Computed values

ωB97X-D3(BJ) gives gaseous CF3SH⁺ (doublet, cation of: trifluoromethanethiol) a C–F bond length of 1.300 Å, a d(C–S) of 1.931 Å and a d(S–H) of 1.357 Å.
ωB97X-D3(BJ) predicts that gaseous CH3CF2 (name: 1,1-difluoroethyl radical) has a C–F bond length of 1.338 Å, a C–C distance of 1.490 Å, a shortest distance between bonded carbon and hydrogen atoms of 1.090 Å and a largest bond distance r(C–H) of 1.097 Å.
ωB97X-D3(BJ) predicts that gaseous CF3CO⁻ (singlet, anion of: trifluoroacetyl radical) has a C–F bond length of 1.366 Å, a C–C distance of 1.630 Å and a C–O bond length of 1.227 Å.
ωB97X-D3(BJ) predicts that gaseous c-C4F8⁻ (doublet, anion of: octafluorocyclobutane) has a C–F bond length of 1.403 Å and a carbon–carbon bond length of 1.500 Å.
ωB97X-D3(BJ) gives gaseous CF3SO3H (name: trifluoromethanesulfonic acid) a C–F bond length of 1.326 Å, a d(C–S) of 1.844 Å, a shortest distance between bonded sulfur and oxygen atoms of 1.414 Å, a largest bond distance r(S–O) of 1.579 Å and an O–H bond length of 0.969 Å.